Calculated properties

formula  case  functional  remark  result
the reaction Al(CH3)3F* → Al(CH3)3* + F* on Mo(111)  -  RPBE//rev-vdW-DF2  this method puts whole depositions too far uphill  reaction energy (each species adsorbed separately) -1.02 eV
pristine Ru(0001)  reaction Hf(NMe2)4 → C8H23HfN4* + H* (by C-H scission; Hf(NMe2)4 = tetrakis(dimethylamido)hafnium) at a full inhibitor layer of (dimethylamino)trimethylsilane (bound by SiMe3(NMe2) → SiC5H14N* + ½ H2; 1.9 per nm²), less one molecule per cell,, slab cell with a surface area of 1.57 nm²  optB88-vdW//r²SCAN+rVV10  not checked against measurements; the inhibitors move aside, over an unknown barrier  reaction energy (from the separated reactants to the adsorbed products) -2.81 eV